Computed values

When Sb adatom at a close-packed Al(100) step is calculated with transition-state theory on r2SCAN+rVV10 (remark: this method missed its lab check on barriers; the prefactor is assumed, and may be tenfold off), the step-edge exchange rate per path for adatom descent at 25 °C is 5.4e-08 s⁻¹, the step-edge exchange rate per path for adatom descent at 100 °C is 0.00046 s⁻¹, the step-edge exchange rate per path for adatom descent at 250 °C is 14 s⁻¹ and the step-edge exchange rate per path for adatom descent at 400 °C is 4100 s⁻¹.

When a single Fe adatom at an A step (with a square microfacet) of Pd(111) is calculated with transition-state theory on r2SCAN+rVV10 with PBEsol's prefactor (remark: this method missed its lab check on barriers; the adatom is metastable, as it's lower once it enters or rearranges the surface; the slab's magnetism may be an artefact; the prefactor is assumed, and may be tenfold off), the step-edge exchange rate per path for adatom descent at 25 °C is 1.4e+11 s⁻¹.

We ran transition-state theory on RPBE with r2SCAN+rVV10's prefactor on one Pd adatom at the triangular-microfaceted B step of the Cu(111) surface (remark: the same calculation in r2SCAN+rVV10 missed its lab check on barriers; the prefactor is assumed, and may be tenfold off; only a scale, as the barrier is under 3 kT) and found that its step-edge exchange rate per path for adatom descent at 250 °C is 1.3e+11 s⁻¹ and its step-edge exchange rate per path for adatom descent at 400 °C is 2.3e+11 s⁻¹.

We ran transition-state theory on PBEsol with r2SCAN+rVV10's prefactor on Pd adatom at a close-packed Au(100) step (remark: the same calculation in r2SCAN+rVV10 missed its lab check on barriers; the prefactor is assumed, and may be tenfold off) and found that its step-edge exchange rate per path for adatom descent at 25 °C is 800 s⁻¹, its step-edge exchange rate per path for adatom descent at 100 °C is 68000 s⁻¹, its step-edge exchange rate per path for adatom descent at 250 °C is 1.1e+07 s⁻¹ and its step-edge exchange rate per path for adatom descent at 400 °C is 1.7e+08 s⁻¹.

When Pd adatom at a close-packed Rh(100) step is calculated with transition-state theory on PBEsol (remark: the same calculation in r2SCAN+rVV10 missed its lab check on barriers; the prefactor is assumed, and may be tenfold off), the step-edge exchange rate per path for adatom descent at 25 °C is 6.8e-13 s⁻¹, the step-edge exchange rate per path for adatom descent at 100 °C is 6.1e-08 s⁻¹, the step-edge exchange rate per path for adatom descent at 250 °C is 0.027 s⁻¹ and the step-edge exchange rate per path for adatom descent at 400 °C is 36 s⁻¹.